Q: What does DFT (PBEsol) give for AlInN2 (space group Pmc21, orthorhombic)?
A: The enthalpy of mixing ΔH_mix from the P63mc end members AlN and InN is 34.17 meV atom⁻¹.